Compound  Symmetry  Case  Method  Remark  Result
InGaZnO4  P2/m  Li on Zn's site next to a vacancy of O, Ga and Zn ordered in rows, charge 0, spin 1/2, on the O site with 3 In and 1 Zn at a mean 2.12 Å, about Cs symmetry, nucleus: Ga with 5 O at 1.86 to 2.14 Å, 3.61 Å from the atom with the most spin, mean of 2 alike  HSE06  this charge is never the stable one  ⁶⁹Ga quadrupole coupling constant 14.5 MHz; nuclear quadrupole coupling asymmetry η 0.11; net unpaired spin inside the atomic Voronoi polyhedron 0.005 electrons; l = 0 projected spin population in the atom's PAW sphere 0.003 electrons; p-projected spin magnetization within the atom's PAW sphere 0.002 electrons; atomic d spin population ρd (PAW sphere) 0.001 electrons
gallium mononitride  -  Fe interstitial, charge +3, spin 5/2, about C3v symmetry, nucleus: Ga with 4 N at 1.84 to 2.15 Å and 1 Fe at 2.43 Å, 2.43 Å from the atom with the most spin, mean of 3 alike  r2SCAN on HSE06 geometries  -  ⁶⁹Ga quadrupole coupling constant -52.8 MHz; net unpaired spin inside the atomic Voronoi polyhedron -0.004 electrons
beta-gallium sesquioxide  -  O-site C, charge +3, spin 1/2, on the O site with 3 Ga at a mean 1.91 Å, about C1 symmetry, nucleus: Ga with 4 O at 1.79 to 1.95 Å, 2.59 Å from the atom with the most spin  r2SCAN on HSE06 geometries  this charge is never the stable one  ⁶⁹Ga quadrupole coupling constant 38.5 MHz; net unpaired spin inside the atomic Voronoi polyhedron 0.018 electrons